Computed values

With r2SCAN+D3(BJ), we obtain for La₃Ir (100) (space group Pnma) (11.0 Å thick) a calculated energy gap of 0.00 eV.

With mBEEF, we obtain for LaRhNP (100) (space group P4/nmm) (5.8 Å thick) a calculated energy gap of 0.00 eV.

With DFT-LDA, we obtain for Nb₂MoCo (space group Fm-3m) a calculated energy gap of 0.00 eV.

Calculations on Mn₅Ge (space group Cmmm) with optB86b-vdW+SOC yield a calculated energy gap of 0.00 eV.

Calculations on Rh₂Ge (100) (space group Pnma) (8.1 Å thick) with hybrid DFT (HSE06) yield a calculated energy gap of 0.00 eV.

With DFT (r2SCAN), we obtain for LaAuGaAl₂ (100) (space group Imm2) (8.6 Å thick) a calculated energy gap of 0.00 eV.

With hybrid DFT (HSE06), we obtain for Ba₂HgAsSb (space group P2₁/m) a calculated energy gap of 0.74 eV.

With HSEsol+SOC, we obtain for Ag₈SbAs₂ (space group C2/m) a calculated energy gap of 0.00 eV.

Calculations on a sheet of SnZnSSe (space group R3m) (layer number N = 1) with HSE06@PBE yield a calculated energy gap of 2.43 eV.

With sX-LDA, we obtain for Cd2SeTe (space group P4/nmm) a calculated energy gap of 0.00 eV.

With HISS, we obtain for Ag₇Cu₂ (space group P-3m1) a calculated energy gap of 0.00 eV.

With DFT (r2SCAN), we obtain for Hf3ZrSe6Te2 (space group Cm) (remark: doubtful: the gap is so narrow that the bands may be crossed or inverted) a calculated energy gap of 0.14 eV.

With hybrid DFT (HSE06), we obtain for IrCu₃ (10-10) (space group P6₃/mmc) (13.4 Å thick) a calculated energy gap of 0.00 eV.

With WC, we obtain for a (100) film of Ca₂Ir₂In (around 10 Å in thickness, indices relative to the ordered structure's axes, outermost Ca exchanged for Sr) a calculated energy gap of 0.00 eV.

Calculations on ordered Ta₀.₈Nb₀.₂ (001) (space group I4/m) (6.6 Å thick) with HISS yield a calculated energy gap of 0.00 eV.

Calculations on CaPdAlSi₂ (100) (space group I-4m2) (4.1 Å thick) with hybrid DFT (HSE06) yield a calculated energy gap of 0.00 eV.

Calculations on Fe3B2 (space group Immm) with DFT (r2SCAN) yield a calculated energy gap of 0.00 eV.

With hybrid DFT (HSE06), we obtain for the (0001) surface of TaZn3 (space group P63/mmc) (20.0 Å film) a calculated energy gap of 0.00 eV.

With DFT (r2SCAN), we obtain for Pb₂SnS₃ (001) (space group Immm) (6.2 Å thick) a calculated energy gap of 0.00 eV.

Calculations on ZrPdIn₂ (110) (space group Cmcm) (8.1 Å thick) with hybrid DFT (HSE06) yield a calculated energy gap of 0.00 eV.

Calculations on ordered ZnTe₀.₇₅Se₀.₂₅ (space group R-3m) with r2SCAN+D3(BJ) yield a calculated energy gap of 1.31 eV.

With BLYP, we obtain for Zr₂ScRhCu₂Al₃ (space group Amm2) a calculated energy gap of 0.00 eV.

Calculations on HgAl₂SnO₆ (space group R-3) with hybrid DFT (HSE06) yield a calculated energy gap of 3.13 eV.

With hybrid DFT (HSE06), we obtain for Pb₄SnSSe₄ (space group C2/m) a calculated energy gap of 0.54 eV.